compound; symmetry; system; functional; remark; result
Cs3RbLi2Sb2; Pm; -; r2SCAN; doubtful; harmonic mean of the directional hole effective masses 4.448 m0
Sb2S2Te; R3m, No. 160; -; r2SCAN; -; harmonic mean of the directional hole effective masses 0.308 m0
AsP5; Cm, No. 8; freestanding sheet, number of layers: 3; r²SCAN+D3(BJ); -; harmonic mean of the directional hole effective masses 0.326 m0
ordered CdSe0.25Te0.75; Amm2, No. 38; -; GLLB-SC; -; harmonic mean of the directional hole effective masses 0.214 m0
PbCd3S4; Cm, No. 8; -; PBEsol; doubtful; harmonic mean of the directional hole effective masses 0.776 m0
CuAgSb2S4; Pmn2_1, No. 31; -; HSE06; -; "harmonic mean of the directional hole effective masses 1.272 m0; alloy formation enthalpy from the Pnma parent compounds CuSbS2 and AgSbS2 7.405 meV per atom"
Rb2AgRhCl6; P-3m1, No. 164; -; LDA; -; harmonic mean of the directional hole effective masses 2.203 m0
ZnSnP2; Fdd2, No. 43; -; r2SCAN; -; harmonic mean of the directional hole effective masses 0.185 m0
Cs3RbMg4P4; I4mm, No. 107; -; r2SCAN; doubtful; harmonic mean of the directional hole effective masses 0.862 m0
Ba2YInAg2S2Se4; C2/m; -; PBEsol; -; "harmonic mean of the directional hole effective masses 0.420 m0; modulus of rigidity (Hill average) 25.33 GPa; E_Hill 65.32 GPa; Γ-point frequency of the computational cell's topmost phonon branch 256.4 cm^-1; isotropic Poisson ratio (VRH) 0.289; polycrystalline P-wave velocity 3.759 km/s"
K3InBr4; I4/mmm, No. 139; -; BEEF-vdW; -; harmonic mean of the directional hole effective masses 0.477 m0
SrTeF6; C2/m, No. 12; -; PBEsol; doubtful; harmonic mean of the directional hole effective masses 1.196 m0